First-principles data

SrPb2F6 (Immm), (001) surface, 18.6 Å film / sX-LDA / electron affinity: 2.06 eV
PbHfO3 (R-3), (11-20) surface, 8.5 Å film / PBEsol / electron affinity: 2.80 eV
AlO3V (P21/m), (100) face, 14.7 Å thin film / HISS (remark: not the ground state) / electron affinity: 3.44 eV
In2HfSe3 (P21/m), sheet, 1 layer / LDA / electron affinity: 3.92 eV
ordered PtS0.5Te1.5, 2D sheet / HSE06 / electron affinity: 4.16 eV
Pb4SSe4Sn (C2/m), (010) face, 4.3 Å thin film / HISS / electron affinity: 3.09 eV
ordered Ga0.5Al1.5NP (P3m1), (11-20) face, 7.0 Å thin film / HISS / electron affinity: 3.27 eV
AuCl6Cs2Cu (I4/mmm), (100) face, 14.2 Å thin film / optB88-vdW / electron affinity: 5.14 eV
Bi2IInS4 (C2/m), (010) face, 3.9 Å thin film / r2SCAN / electron affinity: 4.05 eV
AcITl, neutral V(I) in a sheet, calculated in a cell of 24 atoms / r2SCAN (remark: doubtful) / electron affinity: 3.45 eV
ordered CdS0.2Te0.8 (I-4m2), (100) face, 4.5 Å thin film / HSE12s / electron affinity: 3.44 eV
CsInP2Zn (C2/m), (010) face, 4.2 Å thin film / BEEF-vdW / electron affinity: 2.81 eV
Cd2S2TeZn (Imm2), (100) face, 6.2 Å thin film / vdW-DF-cx (remark: doubtful: the cells may differ in a second way, such as a distortion that only some of them made, so their differences needn't come from the stated change) / electron affinity: 3.76 eV
HfSn2S4Se2 (C2/m), sheet, 3 layers / r2SCAN+D3(BJ) / electron affinity: 5.54 eV
ordered SnS0.5Se0.5 (Pmc21), 2D sheet, 3L / rev-vdW-DF2 (remark: doubtful) / electron affinity: 3.89 eV
BiHSrZn (P3m1), (11-20) face, 6.7 Å thin film / HSE06 / electron affinity: 2.69 eV
Sb2AsS2, sheet / r2SCAN / electron affinity: 3.42 eV
Pb3Se2Te (P2/m), (110) face, 11.4 Å thin film / PBEsol / electron affinity: 4.23 eV
InAl4Sb5 (I-4m2), (100) surface, 8.8 Å film / revTPSS / electron affinity: 4.09 eV
AgCoF4 (Cmmm), (010) face, 14.5 Å thin film / PBEsol+U (remark: not the ground state) / electron affinity: 6.34 eV
MoPtS6Sn (P312), 2D sheet, 3L / HSE12s / electron affinity: 5.73 eV
ordered Ba0.5Ca0.5O (Pnma), (010) face, 9.2 Å thin film / HSEsol / electron affinity: 0.83 eV
ordered Ge0.25Si0.75 (I-42d), (110) face, slab thickness 3.9 Å, H-passivated / TASK / electron affinity: 2.39 eV
ordered Hf0.75Ti0.25SSe, 2D sheet / HISS / electron affinity: 5.10 eV